formula  case  functional  remark  absolute IR intensity A per cell (E ∥ surface, both directions summed) [km/mol]
hydroxylated (101) face of α-cristobalite SiO2 with 4.9 OH nm⁻² present as single silanols  band of the O-H stretch of hydrogen-bonded OH bonded to Si (the higher in wavenumber of 2 such; one mode per cell) at the reacting site after the step O-H* + SiMe3(NC4H8) → O-SiMe2(NC4H8)* + CH4, A_cell = 1.6 nm²  DFT-PBEsol  not checked against measurements; the product may have lower forms; rough, from few k-points  1100